Calculated properties

Mn₂SiGe₃ in Amm2
functional: LDA
remark: not the ground state
density of states within about 0.4 eV of the Fermi energy: 0.467 states/eV per atom
spin polarisation of the electronic states near the Fermi level: 53.01 %
maximum site-projected spin moment: 1.052 Bohr magnetons
E_MCA (positive: easy axis, negative: easy plane): 0.011 meV atom⁻¹
K_u: 0.143 MJ/m³
orbital moment m_orb of the most strongly magnetic element: 0.004 Bohr magnetons

CaIn₂ in P6₃/mmc, Ag_{In} center, 4.17% Ag-doped
functional: PBEsol
density of states within about 0.4 eV of the Fermi energy: 0.237 states/eV per atom

Mg₄IrCu₃ in P4/mmm, V_{Cu}× center (site 3 of 3), calculated in a cell of 32 atoms
functional: PBEsol
density of states within about 0.4 eV of the Fermi energy: 0.378 states/eV per atom

CaSrCd₂ in R3m
functional: r2SCAN+SOC
remark: doubtful
density of states within about 0.4 eV of the Fermi energy: 0.755 states/eV per atom

Hf₂Ni₉Sn in P4/mmm, V_{Hf}× center, calculated in a cell of 48 atoms
functional: SOGGA
density of states within about 0.4 eV of the Fermi energy: 0.877 states/eV per atom

antiperovskite Ti₃AlC, Ga_{Al} center, 1-in-8 replacement
functional: HSE06
density of states within about 0.4 eV of the Fermi energy: 0.446 states/eV per atom

Ca₂Cu₃NiAs₄ in P4̄m2, Au_{Cu} center (4-fold site), 1-in-12 replacement
functional: HSE06
density of states within about 0.4 eV of the Fermi energy: 0.314 states/eV per atom

Pd4Ga3Ge in R3
functional: r²SCAN
density of states within about 0.4 eV of the Fermi energy: 0.206 states/eV per atom

SrAg2InGa in Imm2
functional: PBEsol
density of states within about 0.4 eV of the Fermi energy: 0.470 states/eV per atom

Mo₅Cr₄ in I4/mmm
functional: r2SCAN-L
density of states within about 0.4 eV of the Fermi energy: 0.793 states/eV per atom

LaSnSe in P4/nmm
functional: HSE06
density of states within about 0.4 eV of the Fermi energy: 0.353 states/eV per atom

Ru in R-3m
functional: r2SCAN+D3(BJ)-ATM+SOC
density of states within about 0.4 eV of the Fermi energy: 0.862 states/eV per atom

Y5Rh2Au in Fmmm, neutral Rh vacancy, 32-atom cell
functional: HSE06
density of states within about 0.4 eV of the Fermi energy: 0.727 states/eV per atom

Ba₂SrIn in P4/mmm, Sn_{In} center, 10% Sn-doped
functional: PBEsol
density of states within about 0.4 eV of the Fermi energy: 1.130 states/eV per atom

Sr₄Au₂N in I4/mmm, V_{N}× center, calculated in a cell of 35 atoms
functional: HSE06
density of states within about 0.4 eV of the Fermi energy: 0.380 states/eV per atom

Hf₄SSeTe₆ in Pm, Hfᵢ× center, calculated in a cell of 24 atoms
functional: rVV10
density of states within about 0.4 eV of the Fermi energy: 0.538 states/eV per atom